Calculated properties

When an O atom (neighbours Ga at 1.89 Å (which has 4 O), Ga at 2.05 Å (5 O), In at 2.32 Å (5 O), In at 2.35 Å (5 O); 2.8 Å from the defect) at an O vacancy (charge 0; the missing O was bonded to 3 In and 1 Zn; nearest metals Zn at 1.6 Å, In at 1.6 Å, In at 2.3 Å, In at 2.5 Å and Ga at 3.6 Å) in a-InGaZnO4 is calculated with r2SCAN with a full core hole (remark: such values missed their lab check; a learned potential made the glass), the O K-edge XAS onset shift vs. the same atom in the defect-free structure is -0.56 eV and the O K-edge XANES centroid shift (same atom, with defect minus without) is -0.10 eV.
We ran HSE06-D3//r2SCAN+rVV10 on Cl2 adsorbed on amorphous SiO2 with 4.1 Si-CH3 per nm² (coverage 0.69 per nm², intact) (remark: not checked against measurements; one small patch, and a learned potential made the glass; at best metastable, as a reacted form is lower in r2SCAN+rVV10) and found that its Ead (negative values indicate attraction to the surface) is -0.40 eV.
We ran HSE06 on r2SCAN geometries on an O atom (bonded to 1 In, 1 Ga and 1 Zn; 2.86 Å from the defect) at an O vacancy (charge 0; the missing O was bonded to 1 In, 1 Ga and 1 Zn; nearest metals Zn at 1.5 Å, Ga at 1.7 Å, In at 2.1 Å, Ga at 2.9 Å and Zn at 3.5 Å) in a-In–Ga–Zn–O with cation ratio In:Ga:Zn = 2:1:1 (remark: such values missed their lab check; a learned potential made the glass) and found that its electric quadrupole coupling constant C_Q of the O-17 nucleus is 4.77 MHz.
We ran PBEsol ΔSCF on r2SCAN+rVV10 geometries on an I atom (bonded to 3 Ru of the surface) of reacted TiI4 (split into I3Ti (on Ru) and I (on Ru)) on pristine Ru(0001) (adsorbate coverage of 0.99 per nm²) (remark: its lab check passed, but had no case like this; other products may be lower) and found that its I 3d5/2 core-level binding energy (CLBE, Fermi-level reference, aligned to one measured peak) is 620.09 eV.
We ran HSE06-D3(BJ)//r2SCAN+rVV10 on a full inhibitor layer of trichloro(propyl)silane (bound by Si(nPr)Cl3 + H* → SiC3H7Cl2* + HCl) on amorphous Si3N4 with 4.3 NH2 and 4.3 NH per nm² (1.16 nm² cell, 2.6 molecules per nm²) (remark: r2SCAN+rVV10 missed its lab check on layers' densities and losses; one patch of a glass that a learned potential made; sensitive to the site; the slab has a lower form) and found that its total reaction energy of the layer divided by its number of molecules is -0.44 eV and its reaction energy of putting back the most weakly held molecule is -0.24 eV.
When Al in place of one Rh atom 0.2 Å below the Al/Rh-terminated RhAl(110) surface is calculated with rev-vdW-DF2 (remark: this method missed its lab check on pure metals), the Al-for-Rh substitution energy vs. solid aluminum and rhodium is 0.99 eV.
When the reaction CO2* → CO* + O* on Si-terminated tetragonal MoSi2(112) precovered with 7.3 O per nm² (1.24 nm² cell) is calculated with r2SCAN+rVV10//rev-vdW-DF2 (remark: the same calculation in rev-vdW-DF2 missed its lab check on clean surfaces' barriers; the surface itself rearranges; the layer rearranges into a lower form than its reference; the layer has a lower arrangement that the search missed; counts from the reactant's rearranged layer; the top may be too high, as its layer is in a higher form than the reactant's; may include a further rebuilding of the surface; only an estimate, as no saddle converged), the barrier height from the adsorbed reactant to the transition state is 1.13 eV and the reverse barrier referenced to the products adsorbed separately is 2.14 eV.
When the reaction Ru(chd)(CO)3 → C9H7O3Ru* + H* (by C-H scission; Ru(chd)(CO)3 = tricarbonyl(1,3-cyclohexadiene)ruthenium) on Cu2O(100) with 5.6 bridging OH per nm² (a model of copper's native oxide) (1.43 nm² cell, gas at 10 Pa) is calculated with transition-state theory on optB88-vdW//r2SCAN+rVV10 (remark: r2SCAN+rVV10 missed its lab check on sticking probabilities; a lower path may exist; with estimated vibrations), the log10 of the rate constant from the adsorbed state in s⁻¹ at 250 °C is -6.4.
When interstitial Zn in aluminum arsenide (AlAs) ([defect] = 1×10²⁰ cm⁻³, q = +2, ignoring scattering from mobile carriers) is calculated with PBEsol (partly with r2SCAN force constants) + T-matrix and Boltzmann transport (remark: the same calculation in r2SCAN missed its lab check on dopants that give free carriers; the defect's scattering is probably a little low), the average rate of phonon scattering by defects at 0.5 THz is 0.019 ns⁻¹, the average rate of phonon scattering by defects at 1 THz is 0.46 ns⁻¹, the average rate of phonon scattering by defects at 1.5 THz is 5.3 ns⁻¹, the average rate of phonon scattering by defects at 2 THz is 90 ns⁻¹, the average rate of phonon scattering by defects at 3 THz is 62 ns⁻¹ and the average rate of phonon scattering by defects at 4 THz is 86 ns⁻¹.
We ran r2SCAN ΔSCF on r2SCAN+rVV10 geometries on a C atom (bonded to 3 H and C) of intact adsorbed Pt(MeCp)Me3 on clean α-Al2O3(0001) slab (adsorbate coverage of 0.73 per nm²) (remark: its lab check passed, but had no case like this) and found that its EB(C 1s) (adsorbate-free surface E_vac = 0, calibrated to one experimental line) is 290.14 eV.
We ran r2SCAN on the 64° (-1 -3 5)/(-2 0 1) asymmetric grain boundary in MnP-type NiSi and found that its V_exc per unit area is 0.16 Å, its d_min(Si-Si) is 2.39 Å, its minimum Si-Ni distance is 2.19 Å and its d_min(Ni-Ni) is 2.41 Å.
When polar orthorhombic (Pca21) ZrO2 with Ti on 6.25% of the cation sites ((111) film at -3% biaxial strain, one quasi-random Zr30Ti2O64 cell, uniform polarization reversal with the polar and spacer layers swapping roles) is calculated with r2SCAN+rVV10 (remark: not checked against measurements), the relative energy of the reversed state (initial state = 0, dopants not redistributed) is 0.0 meV per formula unit, the half the switched polarization along c is 61.7 μC cm⁻² and the spontaneous polarization along the film normal is 37.2 μC cm⁻².
We ran r2SCAN on polar orthorhombic (Pca21) ZrO2 with Mg on 9.38% of the cation sites and compensating vacancies on 4.69% of the O sites (stress-free, one quasi-random Zr29Mg3O61 cell, single domain, axis 1 the long one and 3 along the polarization as counted from fluorite) (remark: not checked against measurements; a more distorted form of the stress-free polar phase is lower) and found that its e31 is -0.31 C m⁻², its e32 is -1.04 C m⁻², its e15 is 0.11 C m⁻² and its e24 is 0.87 C m⁻².
When S at a Σ3(110) twist GB in bcc Mo (1 solute atom per 0.84 nm²) is calculated with RPBE (remark: the same calculation in r2SCAN missed its lab check), the lowest segregation energy, referenced to a substitutional site in bulk Mo (negative values favour segregation) is -0.52 eV.
When a substrate-free ZrO2 film with a thickness of 6 cation layers, cut parallel to the (100) plane of the polar Pca21 crystal (polar axis ∥ c, 1 O removed and 1 NH put in instead at each surface of a 26 Å² cell) is calculated with r2SCAN+rVV10 (remark: not checked against measurements), the bulk-referenced out-of-plane strain between cation planes 1 and 2 (labeled from the surface, two-face average) is 0.0 %, the bulk-referenced out-of-plane strain between cation planes 2 and 3 (labeled from the surface, two-face average) is 0.8 % and the bulk-referenced out-of-plane strain between cation planes 3 and 4 (labeled from the surface, two-face average) is 0.7 %.
When CHC on the mixed aluminum/iridium-terminated IrAl (110) surface is calculated with optB88-vdW//rev-vdW-DF2 (remark: the same calculation in rev-vdW-DF2 missed its lab check), the formation energy relative to CH4(g) and H2(g) is 2.96 eV.